Computed values

ScPdAuAg (space group I-4m2), (100) surface, 8.0 Å film; DFT-PBEsol; surface energy γ 1.6 J/m²
Fe2Co (space group I4/mmm), (110) surface, 9.9 Å film; r2SCAN+rVV10 (remark: doubtful: it includes the strain energy of another functional's geometry); surface energy γ 3.0 J/m²
MoTa7 (space group R-3m, no. 166), (11-20) surface plane, t_film = 9.2 Å; DFT-PBEsol; surface energy γ 2.7 J/m²
AgMgRbTe2 (space group I-4m2, no. 119), (100) surface plane, t_film = 13.4 Å; SevenNet-0 (machine-learned potential) (remark: doubtful: the cells may differ in a second way, such as a distortion that only some of them made, so their differences needn't come from the stated change); surface energy γ 0.2 J/m²
HfPdSb (space group Pnma), (010) surface, 8.7 Å film; DFT-HSE06 (remark: doubtful: it includes the strain energy of another functional's geometry); surface energy γ 1.3 J/m²
Ir2Ni (space group Immm, no. 71), (010) surface plane, t_film = 12.9 Å; DFT-r2SCAN; surface energy γ 2.9 J/m²
Sc2CoAl3 (space group P63/mmc), (10-10) surface, 13.6 Å film; DFT (LDA) (remark: doubtful: it includes the strain energy of another functional's geometry); surface energy γ 1.7 J/m²
Ru5Pt2 (space group Immm), (010) surface, 7.6 Å film; PET-MAD-S 1.6 (machine-learned potential); surface energy γ 2.8 J/m²
CuNiSr2 (space group P63/mmc, no. 194), (10-10) surface plane, t_film = 7.2 Å; PET-OMat-S (machine-learned potential); surface energy γ 0.6 J/m²
In2PAs (space group P4/mmm), (110) surface, 11.1 Å film; DFT-HSE06 (remark: doubtful: it includes the strain energy of another functional's geometry); surface energy γ 0.3 J/m²
BaGe2NiSn (space group I4mm, no. 107), (100) surface plane, t_film = 4.6 Å; DFT-PBEsol; surface energy γ 0.8 J/m²
LaP2PdRh (space group P4/nmm, no. 129), (100) surface plane, t_film = 6.3 Å; rVV10 (remark: doubtful: it includes the strain energy of another functional's geometry); surface energy γ 1.3 J/m²
Fe2Al (space group P-3m1), (0001) surface, 5.1 Å film; DFT-r2SCAN; surface energy γ 2.5 J/m²
CoMg4 (space group C2/c, no. 15), (001) surface plane, t_film = 7.8 Å; HISS (remark: doubtful: it includes the strain energy of another functional's geometry); surface energy γ 0.9 J/m²
Cd2S2TeZn (space group Imm2, no. 44), (100) surface plane, t_film = 8.3 Å; r2SCAN+D4; surface energy γ 0.4 J/m²
Ag5InSr (space group I-4m2, no. 119), (100) surface plane, t_film = 7.2 Å; DFT-HSE06 (remark: doubtful: it includes the strain energy of another functional's geometry); surface energy γ 0.7 J/m²
Ag3Au2Mg2 (space group C2/m, no. 12), (100) surface plane, t_film = 4.4 Å; DFT (LDA) (remark: doubtful: it includes the strain energy of another functional's geometry); surface energy γ 1.5 J/m²
Ge2Se2SnTe (space group Cmc21, no. 36), (110) surface plane, t_film = 11.4 Å; HSEsol (remark: doubtful: it includes the strain energy of another functional's geometry); surface energy γ 0.1 J/m²
Ca3Y (space group P4/nmm, no. 129), (100) surface plane, t_film = 9.4 Å; HISS (remark: doubtful: it includes the strain energy of another functional's geometry); surface energy γ 0.6 J/m²
Br4Cl2IrK2 (space group C2/m, no. 12), (001) surface plane, t_film = 5.8 Å; vdW-DF-cx; surface energy γ 0.2 J/m²
Co2Ga2Sn (space group P-3m1, no. 164), (0001) surface plane, t_film = 14.6 Å; MACE-MPA-0 (machine-learned potential); surface energy γ 1.4 J/m²
Ti3Al7 (space group C2/m), (110) surface, 15.0 Å film; MACE-MPA-0 (machine-learned potential); surface energy γ 1.7 J/m²
Mo2TaW (space group Immm, no. 71), (010) surface plane, t_film = 9.0 Å; r2SCAN+SOC; surface energy γ 3.1 J/m²
Pd5Pt4Zn (space group Pmmm, no. 47), (110) surface plane, t_film = 4.5 Å; DFT-PBEsol; surface energy γ 1.7 J/m²